DFT results

TaMo10 (C2/m), (100) surface, 5.6 Å film
functional: DFT (r2SCAN)
surface energy γ: 3.52 J/m2

(110) Sc3BC3 surface (P4/mmm), 7.0 Å thick film
functional: DFT-LDA
remark: doubtful: it includes the strain energy of another functional's geometry
surface energy γ: 1.50 J/m2

(110) GaNi2Sc3 surface (P4/mmm), 6.7 Å thick film
functional: DFT-LDA
remark: doubtful: it includes the strain energy of another functional's geometry
surface energy γ: 1.57 J/m2

(100) AlInSb2 surface (P-4m2), 15.7 Å thick film
functional: DFT (PBEsol)
surface energy γ: 0.52 J/m2